Simulation summary

At the AM05 level, Al2SiSe in I-42d shows a hole mass (harmonic mean over directions) of 0.559 m_e.
At the r2SCAN level, O₂Sn in Ibam shows a static dielectric constant of 8.8. As measured, O2Sn (cassiterite, P42/mnm) has a static permittivity of 14 (natural mineral, dielectric-liquid separation method).
At the r2SCAN level, La2CrMoO8 in C2 (+3% uniaxial strain along [001]) shows a net magnetic moment of 0.17 μB per atom.
According to LAK, PbRuTeO6 in P312 (at 5 GPa) has a net magnetic moment of 0.22 μB per atom.
According to r2SCAN, Cd₂Rb₂S₄Sr in C2/m (-1% isotropic strain within the (001) plane) has a static dielectric constant of 9.4.
At the SOGGA level, AgCaEuMg in F4̄3m (remark: not the ground state; without LO-TO splitting) shows a highest zone-center phonon frequency of 209 cm⁻¹.
At the r2SCAN level, Cd₂S₄SeZn₃ in Imm2 shows a calculated smallest direct gap of 1.755 eV.
According to HISS+SOC, As₂Ga₄PSb in I4̄ has a volume of 23.1 Å³ per atom.
At the DD-RSH-CAM level, Ag₃SSe₃Ta in R3m shows a calculated band gap of 3.26 eV.
According to r2SCAN, ordered Sn₀.₇₅Si₀.₂₅O₂ in Cmmm has a lattice constant a of 6.521 Å, a lattice constant b of 6.535 Å, a lattice constant c of 6.167 Å, a density of 6.473 g/cm³ and a mean distance to the nearest neighbour of 1.906 Å.
At the PET-OMat-S (machine-learned potential) level, GePd₂ in P4/nmm shows a volume of 15.9 Å³ per atom.
According to r2SCAN, Al₂AsGa₂Sb₃ in Cm has a mean distance from the As site to its 4 nearest neighbours of 2.509 Å.
At the PBEsol level, SrCuZn2Ga in Imm2 shows a longitudinal speed of sound in a polycrystal of 4.027 km/s, a transverse speed of sound in a polycrystal of 2.105 km/s and an elastic Debye temperature of 263.0 K.
According to PBEsol, CdSe₂Te₃Zn₄ in R3m has an elastic constant C33 of 98.44 GPa, an elastic constant C44 of 18.86 GPa, a Poisson's ratio (Hill average) of 0.313, a longitudinal speed of sound in a polycrystal of 3.779 km/s, a transverse speed of sound in a polycrystal of 1.970 km/s and an elastic Debye temperature of 219.4 K.
At the SOGGA level, BaSF in C2/m shows a lowest optical phonon at the zone centre (negative if imaginary) of 70.22 cm⁻¹.
At the HSE06 level, AgGeHgNaSSe₃ in P1 shows a longest distance from S to its first shell of neighbours of 2.680 Å.
According to rVV10, RuTaVW in P4mm has a volume of 15.7 Å³ per atom.
At the r²SCANh level, SnSe2O6 in P21/c (-2.4% biaxial strain in the (100) plane) shows a calculated smallest direct gap of 5.192 eV.
At the optPBE-vdW level, Cu₂RhTi in P4/nmm shows a volume of 13.9 Å³ per atom.
According to r2SCAN, Ac₄Cl₄S₃Se in P4̄3m has a density of 5.676 g/cm³, a mean distance to the nearest neighbour of 3.063 Å, a lattice constant a of 7.103 Å, a mean distance from S to its 4 nearest neighbours of 3.064 Å and a mean distance from Se to its 4 nearest neighbours of 3.113 Å.
According to PBEsol, Mo2S3Se in Imm2 has a volume of 18.2 Å³ per atom.
According to PET-OMat-S (machine-learned potential), Ni₅Pt in P6̄m2 ((0001) biaxial strain, ε_∥ = +1.5%, ε_⊥ = 0) has a lowest optical phonon at the zone centre (negative if imaginary) of 49.49 cm⁻¹.
At the r2SCAN level, AgCoIrNi in Pmm2 (uniaxially strained by +1% along [010], zero transverse strain) shows a density of states within about 0.2 eV of the Fermi level of 0.896 states/eV per atom, a mean Fermi velocity of 2.670 10⁵ m/s, a spin polarisation near the Fermi level of -54.76 %, a largest spin moment on one atom of 2.162 μB, an energy relative to the unstrained cell of 1.322 meV/atom and a uniaxial stress, positive in tension of 3.116 GPa.
According to HSE06, CuPRu in F4̄3m (cell parameters taken from RuPdP) has a calculated band gap of 0.00 eV.
According to HSE03+SOC, AgAlAu₂ in Cmmm has a density of states within about 0.2 eV of the Fermi level of 0.236 states/eV per atom and a mean Fermi velocity of 11.54 10⁵ m/s.
According to LDA, NaRhS₂ in R3̄m (remark: doubtful) has a mean electronic relative permittivity of 11.85 and a long-wavelength refractive index (mean over directions) of 3.442.
According to rVV10, BiSc3S2Te4 in R3m has a volume of 28.9 Å³ per atom.
According to PBEsol, Cr₃Ir₂NiZr₆ in Cmmm has a longitudinal speed of sound in a polycrystal of 5.102 km/s, a transverse speed of sound in a polycrystal of 2.555 km/s and an elastic Debye temperature of 334.4 K.
According to rVV10, Au₄MgY in F4̄3m has a density of states within about 0.2 eV of the Fermi level of 0.596 states/eV per atom.
According to HISS, Ag₂Cu₂S₄Ti in I4̄2m has a calculated band gap of 2.87 eV.
At the PET-OMat-S (machine-learned potential) level, AgNi₂Sn₂ in P3m1 shows an elastic constant C44 of 40.43 GPa, a Poisson's ratio (Hill average) of 0.335, a longitudinal speed of sound in a polycrystal of 4.260 km/s, a transverse speed of sound in a polycrystal of 2.124 km/s and an elastic Debye temperature of 273.9 K.
At the r2SCAN level, CsRbTl2Hg2S4 in P2 shows a highest zone-centre vibration of the computed cell of 354.1 cm⁻¹.